Computed values

| Formula | Case | Method | Remark | Result |
|---|---|---|---|---|
| substitutional Al on the Si site with added H near the SiO₂/Si(001) interface | 3.6 angstroms inside the silicon from interface 1 | HISS | one site in one model; not checked against measurements | E_bind of H (isolated-atom reference, positive = stable against loss of the atom), same charge 0 with and without the atom 2.73 eV; binding energy relative to an isolated H atom with the Fermi level at the Si valence band maximum (positive = bound) 2.73 eV; binding energy referenced to a single H atom in vacuum (Fermi level midway between the Si VBM and CBM, positive for exothermic binding) 2.19 eV; hydrogen binding energy referenced to the free atom for a Fermi level at the silicon conduction band edge (positive when bound) 1.48 eV |
| non-crystalline In-Ga oxide of metal composition In:Ga = 3:1 | O atom (bonded to 2 In and 1 Ga; 3.77 Å from the defect) at an O vacancy holding two H (charge 0; as two H on metals; the missing O was bonded to 3 In and 1 Ga; nearest metals Ga at 2.1 Å, In at 2.2 Å, In at 2.2 Å, In at 2.3 Å and In at 3.6 Å) | r2SCAN | such values missed their lab check; a learned potential made the glass | C_Q(¹⁷O) 6.30 MHz; EFG tensor asymmetry 0.52 |
| Si(110):H (1 H per top Si) + 4.8 HF/nm² | recoil ejection of F from the surface, outermost F atom with 1 F-Si bond to the surface, 8.576 eV recoil along the outward surface normal, 1.25 nm² cell, 0 K, single trajectory | r²SCAN molecular dynamics | - | magnetic moment from the spin density inside the F's atomic spheres at a simulation time of 6 fs 0.00 Bohr magnetons; magnetic moment from the spin density inside the F's atomic spheres at a simulation time of 13.03 fs 0.00 Bohr magnetons; magnetic moment from the spin density inside the F's atomic spheres at a simulation time of 20.03 fs 0.00 Bohr magnetons; magnetic moment from the spin density inside the F's atomic spheres at a simulation time of 30.53 fs 0.43 Bohr magnetons; magnetic moment from the spin density inside the F's atomic spheres at a simulation time of 41.03 fs 0.52 Bohr magnetons; magnetic moment from the spin density inside the F's atomic spheres at a simulation time of 54.53 fs 0.56 Bohr magnetons |
| gas-phase ion-pair formation e⁻ + InMe(OtBu) → InMe⁺ + OtBu⁻ + e⁻ | - | CCSD(T)//ωB97X-D3(BJ) | not checked against measurements | thermodynamic energy threshold E_thr at 0 K 7.54 eV |